| Compound | Space group | Theory | ΔHf [eV/atom] |
|---|---|---|---|
| rhombohedral Al6C9HgSb2Zr6 | R-3m | r²SCAN+rVV10 | -0.61 |